Calculated properties

Within PET-MAD-S 1.6 (machine-learned potential), Cu₂MgO₃ [Pmmn, orthorhombic] (applied [001]–[010] shear of +6.75%) is found to have an E_strained − E_unstrained of 5.500 meV/atom and a σ_shear of 2.617 GPa.

Al₄As₇GaIn₃Sb [Pm, monoclinic] ((100)-plane biaxial strain: +1.2%) was studied in DFT (r2SCAN), where its E_strained − E_unstrained equals 2.547 meV/atom and its average in-plane stress (tensile positive) equals 1.335 GPa.